DFT results

amorphous 57.5In2O3·42.5SnO2 by r2SCAN+rVV10 (remark: a learned potential made the glass) => density 6.831 g/cm³, Young's modulus 112 GPa, mean coordination of the cations 5.78, mean bond length 2.138 Å, formation energy -1.78 eV/atom
a-SiO2 by r2SCAN+rVV10 (remark: a learned potential made the glass) => density 2.171 g/cm³, mean coordination of the cations 4.01, mean bond length 1.621 Å, formation energy -2.97 eV/atom
amorphous As20Te53S27 by r2SCAN+rVV10 (remark: a learned potential made the glass) => density 4.797 g/cm³, Young's modulus 18.7 GPa, mean coordination 2.31, mean bond length 2.564 Å, formation energy 0.0517 eV/atom
a-Si0.61Al0.33Y0.06O1.14N0.443 by r2SCAN+rVV10 (remark: a learned potential made the glass) => density 2.976 g/cm³, Young's modulus 137 GPa, mean coordination of the cations 4.27, mean bond length 1.786 Å, formation energy -2.50 eV/atom
amorphous Si72Y28 oxynitride with 23% N by r2SCAN+rVV10 (remark: a learned potential made the glass) => density 3.430 g/cm³, Young's modulus 108 GPa, mean coordination of the cations 4.70, mean bond length 1.926 Å, formation energy -2.73 eV/atom
amorphous Al70La30 oxide by r2SCAN+rVV10 (remark: a learned potential made the glass) => density 4.305 g/cm³, Young's modulus 106 GPa, mean coordination of the cations 5.13, mean bond length 2.084 Å, formation energy -3.40 eV/atom
amorphous 39.6In2O3·29.9SiO2·20.9SnO2·9.7Ga2O3 by r2SCAN+rVV10 (remark: a learned potential made the glass) => density 5.757 g/cm³, Young's modulus 97.7 GPa, mean coordination of the cations 5.18, mean bond length 2.029 Å, formation energy -2.05 eV/atom
amorphous 61SiO2·34GeO2·5ZnO by r2SCAN+rVV10 (remark: a learned potential made the glass) => density 2.818 g/cm³, Young's modulus 53.7 GPa, mean coordination of the cations 4.00, mean bond length 1.678 Å, formation energy -2.47 eV/atom
amorphous Sb38As24Se33S5 by r2SCAN+rVV10 (remark: a learned potential made the glass) => density 5.197 g/cm³, Young's modulus 22.6 GPa, mean coordination 2.74, mean bond length 2.630 Å, formation energy -0.0607 eV/atom
a-Ta51Cu27N22 by r2SCAN (remark: a learned potential made the glass) => density 13.50 g/cm³, mean coordination 10.7, mean bond length 2.696 Å, formation energy -0.326 eV/atom
amorphous 73.5HfO2·20.5Nb2O5·6SiO2 by r2SCAN+rVV10 (remark: a learned potential made the glass) => density 7.060 g/cm³, Young's modulus 107 GPa, mean coordination of the cations 6.03, mean bond length 2.045 Å, formation energy -3.35 eV/atom
amorphous Ge24Sb19Se43Te14 by r2SCAN+rVV10 (remark: a learned potential made the glass) => density 5.014 g/cm³, Young's modulus 20.3 GPa, mean coordination 2.71, mean bond length 2.576 Å, formation energy -0.123 eV/atom
Ni70Mo30 amorphous alloy by r2SCAN (remark: a learned potential made the glass) => density 9.571 g/cm³, mean coordination 12.2, mean bond length 2.569 Å, formation energy 0.131 eV/atom
amorphous Co53B31Ni16 by r2SCAN (remark: a learned potential made the glass) => density 8.021 g/cm³, mean coordination 11.8, mean bond length 2.333 Å, formation energy -0.0286 eV/atom
amorphous 97.4SiO2·2.6Al2O3 by a learned potential => density 2.218 g/cm³, number density 66.64 atoms/nm³, mean coordination of the cations 3.993
amorphous 44.6Al2O3·23.2La2O3·10.7Sc2O3·21.4SiO2 by a learned potential => density 4.034 g/cm³, number density 74.62 atoms/nm³, mean coordination of the cations 5.191